When an α-Pt2Si (101) contact on cubic HfO2 (111) is calculated with r2SCAN+rVV10 with HSE06 band edges (remark: this method failed a lab check: a barrier's change between two metals on one substrate), the Φ_Bn is 2.27 eV and the Φ_Bp is 3.16 eV. When the YAs–GaN (0001) interface is calculated with r2SCAN with HSE06 band edges (remark: this method failed its lab check), the Φ_Bn is -0.08 eV and the Φ_Bp is 3.23 eV. When a fcc Ag (100) contact on tetragonal Si3Ge (210) [diamond structure (310)] is calculated with r2SCAN+rVV10 with HSE06 band edges (remark: this method failed a lab check: a barrier's change between two metals on one substrate), the Φ_Bn is 0.57 eV and the Φ_Bp is 0.25 eV. We ran r2SCAN with HSE06 band edges on the YPt2–GaP (110) interface (remark: this method failed its lab check) and found that its Φ_Bn is 1.22 eV and its Φ_Bp is 1.02 eV. We ran r2SCAN with HSE06 band edges on YPt2 on Si(111) (remark: this method failed its lab check) and found that its Φ_Bn is 0.56 eV and its Φ_Bp is 0.56 eV. When Y3Si5 on In2AsP(110) is calculated with r2SCAN with HSE06 band edges (remark: this method failed a lab check: a barrier's change between two contacts on one III–V crystal; this method failed a lab check: a barrier's change between two nitrides or other such compounds on Si or Ge), the Φ_Bn is -0.35 eV and the Φ_Bp is 1.10 eV. We ran r2SCAN+rVV10 with HSE06 band edges on Pm-3m TmAu(111) on Fm-3m RbH(100) (remark: this method failed a lab check: a barrier's change between two metals on one substrate; 4f levels left out) and found that its Φ_Bn is 0.35 eV and its Φ_Bp is 3.56 eV. When the RhSn2–AlN (000-1) interface is calculated with r2SCAN with HSE06 band edges (remark: this method failed its lab check), the Φ_Bn is 3.22 eV and the Φ_Bp is 2.39 eV. We ran r2SCAN+rVV10 with HSE06 band edges on monolayer MoTe2 on Al(111) (remark: this method failed a lab check: a barrier's change between two contacts, against spectra) and found that its Φ_Bn is 0.448 eV and its Φ_Bp is 0.928 eV. We ran r2SCAN with HSE06 band edges on the Ti3Pt–Si (111) interface (remark: this method failed its lab check) and found that its Φ_Bn is 0.28 eV and its Φ_Bp is 0.84 eV. When the NbO–6H-SiC (0001) interface is calculated with r2SCAN with HSE06 band edges (remark: this method failed its lab check), the Φ_Bn is 0.75 eV and the Φ_Bp is 2.16 eV. When a fcc Ac (100) contact on hexagonal CuScO2 (11-20) is calculated with r2SCAN+rVV10 with HSE06 band edges (remark: this method failed a lab check: a barrier's change between two metals on one substrate), the Φ_Bn is 1.28 eV and the Φ_Bp is 2.37 eV. When the NbCr2–Si (110) interface is calculated with r2SCAN with HSE06 band edges (remark: this method failed its lab check), the Φ_Bn is 0.34 eV and the Φ_Bp is 0.78 eV. When the Co–AlN (0001) interface is calculated with r2SCAN with HSE06 band edges (remark: this method failed its lab check), the Φ_Bn is 2.90 eV and the Φ_Bp is 2.71 eV. When the V–6H-SiC (000-1) interface is calculated with r2SCAN with HSE06 band edges (remark: this method failed its lab check), the Φ_Bn is 0.76 eV and the Φ_Bp is 2.14 eV. When TaSe2/1L-WSSe (Se side down) is calculated with r2SCAN+rVV10 with HSE06 band edges (remark: this method failed a lab check: a barrier's change between two contacts, against spectra), the Φ_Bn is 1.937 eV and the Φ_Bp is -0.007 eV. We ran r2SCAN with HSE06 band edges on the Mg2La–Si (111) interface (remark: this method failed its lab check) and found that its Φ_Bn is 0.34 eV and its Φ_Bp is 0.78 eV. We ran r2SCAN with HSE06 band edges on the Rh2Si–α-Ga2O3 (11-20) interface (remark: this method failed its lab check) and found that its Φ_Bn is 0.80 eV and its Φ_Bp is 3.82 eV. We ran r2SCAN+rVV10 with HSE06 band edges on the β-YF3-structured YF3 (010)–CuZn (110) interface and found that its Φ_Bn is 3.89 eV. When a film of Hf2Ta2O9 on 1L-MoS2 is calculated with r2SCAN with hybrid band edges (remark: a learned potential made the glass; this method failed its lab check), the electron tunneling barrier is 1.535 eV and the hole tunneling barrier is 2.255 eV. When WSi2 on Si(111), with segregated C is calculated with r2SCAN with HSE06 band edges (remark: this method failed its lab check), the Φ_Bn is 0.74 eV and the Φ_Bp is 0.37 eV. When the Lu3Si5–Si (110) interface is calculated with r2SCAN with HSE06 band edges (remark: this method failed its lab check), the Φ_Bn is 0.75 eV and the Φ_Bp is 0.37 eV. When the VP–Ga2AsSb (001) interface is calculated with r2SCAN with HSE06 band edges (remark: this method failed its lab check), the Φ_Bn is 0.23 eV and the Φ_Bp is 0.18 eV. When ScIr2 on AlGaN2(000-1) is calculated with r2SCAN with HSE06 band edges (remark: this method failed its lab check), the Φ_Bn is 0.04 eV and the Φ_Bp is 4.14 eV. When TiGa3 on N-terminated diamond(111) is calculated with r2SCAN with HSE06 band edges (remark: this method failed its lab check), the Φ_Bn is 0.66 eV and the Φ_Bp is 4.64 eV. When Cu(001) on BAs(110) (zinc blende structure) is calculated with r2SCAN+rVV10 with HSE06 band edges, the Φ_Bn is 1.44 eV. We ran r2SCAN+rVV10 with HSE06 band edges on the andalusite-structured Al2SiO5 (001)–Cu (001) interface and found that its Φ_Bn is 3.60 eV. When the V5Si3–Si (110) interface, with segregated Ga is calculated with r2SCAN with HSE06 band edges (remark: this method failed its lab check), the Φ_Bn is 0.62 eV and the Φ_Bp is 0.50 eV. We ran r2SCAN with HSE06 band edges on the TiAl–In2AsP (110) interface (remark: this method failed a lab check: a barrier's change between two contacts on one III–V crystal; this method failed a lab check: a barrier's change between two nitrides or other such compounds on Si or Ge) and found that its Φ_Bn is -0.16 eV and its Φ_Bp is 0.91 eV. When the PdGa–H-terminated diamond (111) interface is calculated with r2SCAN with HSE06 band edges (remark: this method failed its lab check), the Φ_Bn is 4.73 eV and the Φ_Bp is 0.57 eV. We ran r2SCAN with HSE06 band edges on the La5Si3–Si (001) interface, with segregated Mg (remark: this method failed its lab check) and found that its Φ_Bn is 0.15 eV and its Φ_Bp is 0.96 eV. We ran r2SCAN+rVV10 with HSE06 band edges on a δ-NbN (100) contact on cubic SiGe (110) (remark: this method failed a lab check: a barrier's change between two metals on one substrate) and found that its Φ_Bn is 1.07 eV and its Φ_Bp is -0.06 eV.